DFT results

When CH3CH2CHC adsorbed on Ir(111) is calculated with rev-vdW-DF2, the shortest adsorbate-to-substrate C–Ir bond distance is 2.00 Å and the maximum C-C bond length within the adsorbate is 1.52 Å.
We ran ωB97M-V/C-PCM//B3LYP-D4 on the aqueous cleavage of the Si-N bond of Si(NH2)3-NHSi(CH3)3 (a cluster model of SiCN) by water (3 further explicit waters, in pure water, associative path) (remark: this method missed its lab check; the change with temperature is unreliable; ωB97M-V's Si-N barriers are far below those from measured etch rates) and found that its log10 of the per-bond transition state theory rate in s⁻¹ at 80 °C in pure H2O is -1.4 and its log10 of the per-bond transition state theory rate in s⁻¹ at 160 °C in pure H2O is -0.4.